First-principles data

We ran r2SCAN on Sr2PdCu3Ge4 (P-4m2) and found that its wavelength at the reflectance minimum is 430 nm and its R at the reflectance dip is 25 %.

When hafnium copper germanide (Hf₃Cu₄Ge₄) (Immm) is calculated with r2SCAN, the wavelength at the reflectance minimum is 690 nm and the R at the reflectance dip is 46 %.

When intermetallic La₂Ag₂In (Cmmm) is calculated with r2SCAN, the wavelength at the reflectance minimum is 740 nm and the R at the reflectance dip is 54 %.

We ran r2SCAN+U on strontium copper iron oxide (Sr₃CuFe₂O₉) (P3̄m1) and found that its wavelength at the reflectance minimum is 550 nm and its R at the reflectance dip is 19 %.

When Sr3LaPd8 (R3m) is calculated with r2SCAN, the wavelength at the reflectance minimum is 440 nm and the R at the reflectance dip is 44 %.

We ran r2SCAN on intermetallic SrPdAl₆ (P4/mmm) and found that its wavelength at the reflectance minimum is 660 nm and its R at the reflectance dip is 49 %.

When Ra3In2Bi4 (C2/m) is calculated with r2SCAN+rVV10, the wavelength at the reflectance minimum is 640 nm and the R at the reflectance dip is 40 %.

When Sc2ZrN3 (Immm) is calculated with r2SCAN, the wavelength at the reflectance minimum is 570 nm and the R at the reflectance dip is 1 %.

When intermetallic BaLaSn (I4/mmm) is calculated with r2SCAN, the wavelength at the reflectance minimum is 680 nm and the R at the reflectance dip is 37 %.

We ran r2SCAN on intermetallic ZrNiZn₂ (F4̄3m) and found that its wavelength at the reflectance minimum is 520 nm and its R at the reflectance dip is 41 %.

We ran r2SCAN on Sc₈As₄S₃ (C2/m) and found that its wavelength at the reflectance minimum is 650 nm and its R at the reflectance dip is 23 %.

When Eu₂Ir₂GeC (Immm) is calculated with r2SCAN, the wavelength at the reflectance minimum is 420 nm and the R at the reflectance dip is 32 %.

When intermetallic Ti₂Sn (P6₃/mmc) is calculated with r2SCAN, the wavelength at the reflectance minimum is 670 nm and the R at the reflectance dip is 49 %.

We ran r2SCAN on intermetallic La₃RuTl (P6₃/m) and found that its wavelength at the reflectance minimum is 530 nm and its R at the reflectance dip is 47 %.

We ran r2SCAN on V₄GeC₂P (P6̄m2) and found that its wavelength at the reflectance minimum is 420 nm and its R at the reflectance dip is 41 %.

We ran r2SCAN on Sc2Rh3In (P4/mmm) and found that its wavelength at the reflectance minimum is 430 nm and its R at the reflectance dip is 33 %.

When Ca2Au4ZnSi3 (P-4m2) is calculated with r2SCAN, the wavelength at the reflectance minimum is 510 nm and the R at the reflectance dip is 50 %.

We ran r2SCAN on intermetallic SrZn₂In₂ (I4/mmm) and found that its wavelength at the reflectance minimum is 700 nm and its R at the reflectance dip is 51 %.

We ran r2SCAN on intermetallic Sr₆PdAu₅ (Cmmm) and found that its wavelength at the reflectance minimum is 720 nm and its R at the reflectance dip is 39 %.

When magnesium bismuth selenide (Mg₂BiSe) (R3̄m) is calculated with r2SCAN, the wavelength at the reflectance minimum is 400 nm and the R at the reflectance dip is 24 %.

When intermetallic ZrAg₃In (Cmcm) is calculated with r2SCAN, the wavelength at the reflectance minimum is 390 nm and the R at the reflectance dip is 43 %.

When HfPd2Zn (P4/mmm) is calculated with r2SCAN, the wavelength at the reflectance minimum is 400 nm and the R at the reflectance dip is 33 %.

We ran r2SCAN on titanium gallium germanide (TiGaGe) (Cmcm) and found that its wavelength at the reflectance minimum is 440 nm and its R at the reflectance dip is 51 %.

We ran r2SCAN on TiTaGaC (P-6m2) and found that its wavelength at the reflectance minimum is 540 nm and its R at the reflectance dip is 44 %.